Calculated properties

Formula & Space group & System & Theory & Density of states within about 0.4 eV of the Fermi energy [states/eV per atom] \\
\hline
cubic AuRhNb$_{6}$ & Pm$\bar{3}$ & platinum-for-gold substitution, 1 in 4 & DFT-r2SCAN & 0.974 \\
tetragonal Sn$_{2}$Mg$_{2}$Ba & P4/nmm & - & DFT-r2SCAN & 0.216 \\